compound; symmetry; case; method; remark; result
In2Ti4ON; P-3m1; (10-11) surface plane; RPBE; on (10−11), next to Ti; "RPBE activation energy for H2O* dissociation 0.30 eV; RPBE transition-state energy for H2O dissociation -0.20 eV; RPBE dissociative adsorption energy of H2O (adjacent fragments) -1.87 eV"
MnHfSi; Pnma; (101) surface plane; RPBE; on (101), O next to Hf, H to Hf and Mn; "RPBE activation energy for H2O* dissociation 0.27 eV; RPBE transition-state energy for H2O dissociation -0.45 eV"